Computed values

* fluorinated m-HfO$_2$($\bar{1}$11) slab with 18.3 F atoms per nm² of surface, surface F atom (bonded to Hf; 0.5 Å below the adsorbate-free surface's top heavy atom) beside intact adsorbed MoF6, adsorbed at a surface density of 0.76 × 10¹⁴ per cm²: HSE06 ΔSCF on r²SCAN+rVV10 geometries (remark: its lab check passed, but had no case like this; the surface is metastable, as it has a lower form; a bond of the surface opens) core-level F 1s binding energy (from the vacuum level of the adsorbate-free surface, calibrated to one measured line) 691.19 eV